First-principles data

Crystal; Symmetry; Case; Method; Remark; Result
zinc-blende GaSb; F-43m; vacancy of Sb, net spin 0 μB at charge +1 and 1 μB at charge 0; DD-r2SCAN; "one charge is never the lowest (negative U); such values missed their lab check"; "Franck–Condon energy EFC in final charge state +1, from the ground-state geometry of initial charge state 0 0.36 eV; Franck–Condon energy EFC in final charge state 0, from the ground-state geometry of initial charge state +1 0.31 eV"
the aqueous cleavage of the Si-H bond of SiH2(GeH3)-H (a cluster model of SiGe) by HF2⁻ with NH4⁺; -; 3 further explicit waters, etchant at 1 mol/L, its parts already together, associative path; ωB97M-V/SMD//B3LYP-D4; this method missed its lab check; "G_rel of the reactant complex (RC) at 25 °C, with the infinitely separated reactants set to zero 28.3 kJ/mol; free energy of TS1 with respect to the isolated reactants at 25 °C (Si–F formation with 2 H transfers) 75.4 kJ/mol; free energy ΔG of the reaction intermediate referenced to infinitely separated reactants (adduct, 25 °C) 61.1 kJ/mol; free energy of the second transition state (Si–H bond breaking and hydrogen transfer) with respect to the isolated reactants at 25 °C 76.9 kJ/mol; Gibbs free energy of the product complex relative to the separated reactants at 25 °C -55.9 kJ/mol"